* rock-salt TiC (Fm-3m), (110) surface, 6.1 Å film: DFT-PBE E_vac − E_F 3.6 eV; vs measured: work function = 3.7 eV ((110) face)
* chromium dioxide, (001)-oriented film, about 7 Å thick, with S for the outermost O: DFT-PBE E_vac − E_F 5.4 eV